Calculated properties

Crystal, Space group, System, Functional, Remark, Result
Sc3RhO, Cmcm, interstitial Be, DFT (r2SCAN), -, Be binding energy (one added atom) -1.00 eV; effective volume of one added beryllium atom 11.4 Å^3; difference in total cell magnetic moment (with minus without one interstitial Be atom) 0.00 μ_B
SnCoFe2, "F-43m, cubic", Be at an interstitial site, DFT (r2SCAN), sensitive to the k-mesh, Be binding energy (one added atom) -2.42 eV
V4C3, "Cmmm, orthorhombic", Be at an interstitial site, DFT (r2SCAN), -, Be binding energy (one added atom) -1.64 eV; effective volume of one added beryllium atom 6.9 Å^3; difference in total cell magnetic moment (with minus without one interstitial Be atom) 0.00 μ_B
Ti6CO2, "P-31m, trigonal", Be at an interstitial site, DFT (r2SCAN), -, Be binding energy (one added atom) -0.75 eV; effective volume of one added beryllium atom 5.9 Å^3; difference in total cell magnetic moment (with minus without one interstitial Be atom) 0.00 μ_B
Sc3PS2, "Immm, orthorhombic", Be at an interstitial site, DFT (r2SCAN), -, Be binding energy (one added atom) -2.69 eV; effective volume of one added beryllium atom 6.2 Å^3; difference in total cell magnetic moment (with minus without one interstitial Be atom) 0.00 μ_B
Ti7SiN8, "Fm-3m, cubic", Be at an interstitial site, DFT (r2SCAN), with the framework broken, Be binding energy (one added atom) -2.96 eV
Hf12ZrN7, R-3, interstitial Be, DFT (r2SCAN), -, Be binding energy (one added atom) -0.60 eV; effective volume of one added beryllium atom 9.3 Å^3; difference in total cell magnetic moment (with minus without one interstitial Be atom) 0.00 μ_B
GaZr3O, "Cmcm, orthorhombic", Be at an interstitial site, DFT (r2SCAN), -, Be binding energy (one added atom) -2.29 eV; effective volume of one added beryllium atom 12.4 Å^3; difference in total cell magnetic moment (with minus without one interstitial Be atom) 0.00 μ_B
Cu8Si, "I4/mmm, tetragonal", Be at an interstitial site, DFT (r2SCAN), with the framework broken, Be binding energy (one added atom) -1.67 eV
Nb2Ti3B6, "Cmmm, orthorhombic", Be at an interstitial site, DFT (r2SCAN), "with one B atom pushed out of its site, with the framework broken", Be binding energy (one added atom) -3.42 eV
NiGe2, Cmce, interstitial Be, DFT (r2SCAN), "with one Ni atom pushed out of its site, with the framework broken", Be binding energy (one added atom) -1.64 eV
Pt8RhRe2, "C2/m, monoclinic", Be at an interstitial site, DFT (r2SCAN), -, Be binding energy (one added atom) -0.26 eV; effective volume of one added beryllium atom 10.1 Å^3; difference in total cell magnetic moment (with minus without one interstitial Be atom) 0.00 μ_B
Al5Ni2Ho, "Immm, orthorhombic", Be at an interstitial site, DFT (r2SCAN), 4f moments left out, Be binding energy (one added atom) -1.62 eV; effective volume of one added beryllium atom 9.1 Å^3; difference in total cell magnetic moment (with minus without one interstitial Be atom) 0.00 μ_B
Ta6Al7, R-3m, interstitial Be, DFT (r2SCAN), -, Be binding energy (one added atom) -2.70 eV; effective volume of one added beryllium atom 13.2 Å^3; difference in total cell magnetic moment (with minus without one interstitial Be atom) 0.00 μ_B
Y4Si3, "I-43d, cubic", Be at an interstitial site, DFT (r2SCAN), -, Be binding energy (one added atom) -1.51 eV; effective volume of one added beryllium atom 3.4 Å^3; difference in total cell magnetic moment (with minus without one interstitial Be atom) 0.00 μ_B
Zr5CN4, "R-3m, rhombohedral", Be at an interstitial site, DFT (r2SCAN), -, Be binding energy (one added atom) -3.78 eV; effective volume of one added beryllium atom 7.7 Å^3; difference in total cell magnetic moment (with minus without one interstitial Be atom) 0.00 μ_B